Computed values

## OH-terminated m-HfO₂(-111) (terminal OH: 2.3 nm⁻², bridging OH: 2.3 nm⁻²), Cl atom (bonded to Mo; one of 2 alike) of intact adsorbed MoOCl4, coverage 0.76 per nm²
r2SCAN+rVV10 results
remark: partly dissociated, with a bond stretched by over 18%; a bond of the surface opens
internuclear distance of the chlorine-molybdenum bond: 2.30 Å
height above the topmost non-hydrogen atom of the adsorbate-free surface: 3.3 Å

## clean RuAl(110) surface, Cl atom (in Cl4Mo; bonded to Mo, and to Al of the surface) of reacted MoCl5 (split into Cl4Mo (on Al and Ru) and Cl (on Al and Ru)), coverage 1.00 per nm²
r2SCAN+rVV10 results
remark: other products may be lower
internuclear distance of the chlorine-molybdenum bond: 2.49 Å
d(Cl–Al_surf): 2.62 Å
height above the topmost non-hydrogen atom of the adsorbate-free surface: 2.3 Å

## pristine ruthenium (0001) substrate, Cl atom (in Cl2MoO; bonded to Mo) of the adsorbed product of the step MoO2Cl2 → MoOCl2* + O*, coverage 0.99 per nm²
r2SCAN+rVV10 results
remark: the product may have lower forms
internuclear distance of the chlorine-molybdenum bond: 2.28 Å
height above the topmost non-hydrogen atom of the adsorbate-free surface: 3.8 Å